Calculated properties

r2SCAN+rVV10 predicts that a Bi atom occupying a Mo lattice site (Bi_Mo) in 3R-molybdenum disulfide has a Bader charge of the Bi atom (defect charge 0) of 1.31 e, a Bader charge of the Bi atom (defect charge -1) of 1.31 e and a Bader charge of the Bi atom (defect charge -2) of 1.27 e.

r²SCAN gives a Bi atom occupying a Ca lattice site (Bi_Ca) in cubic calcium fluoride a Bader charge of the Bi atom (defect charge +3) of 2.99 e, a Bader charge of the Bi atom (defect charge +2) of 2.59 e, a Bader charge of the Bi atom (defect charge +1) of 2.28 e, a Bader charge of the Bi atom (defect charge -1) of 0.90 e, a Bader charge of the Bi atom (defect charge -2) of 0.20 e and a Bader charge of the Bi atom (defect charge -3) of -0.52 e.